The H(i)–Zr(Si) complex in alpha-quartz silica (total spin moment of 1 μB in the 0 charge state and 0 μB in the -1 charge state, with a metastable structure in the -1 charge state) was studied in DFT (r2SCAN) (remark: one charge is never the lowest (negative U); such energies were too low in their lab check), where its vertical optical transition energy for electron ionization at q = -1 equals 4.82 eV and its vertical emission energy for radiative hole capture at charge state -1 equals 1.78 eV. A vacancy of O next to interstitial H in HfZrO4 (Pc) (on the O site with 1 Hf + 2 Zr neighbours at a mean 2.11 Å, net spin 1 μB at charge -2 and 0 μB at charge -3) was studied in HISS (remark: a lower electronic state was found; such values missed their lab check), where its vertical optical transition energy for electron ionization at q = -3 equals 1.43 eV. V(Ti) in rutile titanium dioxide (total spin moment of 0 μB in the -2 charge state and 1 μB in the -3 charge state, with a metastable structure in the -3 charge state) was studied in DFT (r2SCAN) (remark: one charge is never the lowest (negative U); one charge would lose its carrier to a band; depends on the cell's size; such energies were too low in their lab check), where its vertical optical transition energy for electron ionization at q = -3 equals 0.21 eV. Within hybrid DFT (HSE06), the C(i)–Sn(Si) complex in Si (silicon) (μ_tot(q = 0) = 0 μB, μ_tot(q = -1) = 1 μB) (remark: such energies were too low in their lab check) is found to have a vertical optical transition energy for electron ionization at q = -1 of 0.18 eV and a vertical emission energy for radiative hole capture at charge state -1 of 0.96 eV. Within hybrid DFT (HSE06), Zr(Y) in cubic yttrium oxide (6-fold O-coordinated Y site, mean distance 2.28 Å, total magnetic moment 1 μB for q = 0 and 0 μB for q = -1, metastable configuration for q = 0) (remark: such energies were too low in their lab check) is found to have a vertical optical transition energy for electron ionization at q = -1 of 1.57 eV. The In(Hf)–F(O) complex in monoclinic hafnium oxide (No. 14) (O site type: 3 × Hf at mean 2.08 Å, spin polarization 1 μB at q = +1 and 0 μB at q = 0) was studied in DD-r2SCAN (remark: the host also self-traps holes; such values missed their lab check), where its vertical valence-band-to-defect transition energy, initial charge +1 equals 2.18 eV. Within hybrid DFT (HSE06), C(O) in rutile tin dioxide (No. 136) (μ_tot(q = +6) = 0 μB, μ_tot(q = +5) = 1 μB) (remark: it has rearranged away from the named sites; the same atoms are lower as another defect; one charge is never the lowest (negative U); an unsure charge correction; such energies were too low in their lab check) is found to have a vertical optical transition energy for electron ionization at q = +5 of 2.36 eV and a vertical emission energy for radiative hole capture at charge state +5 of 0.50 eV. Within hybrid DFT (HSE06), La(Ca) in fluorite calcium fluoride (total spin moment of 1 μB in the 0 charge state and 0 μB in the -1 charge state, with a metastable structure in the 0 charge state) (remark: such energies were too low in their lab check) is found to have a vertical optical transition energy for electron ionization at q = -1 of 2.27 eV and a vertical emission energy for radiative hole capture at charge state -1 of 7.18 eV.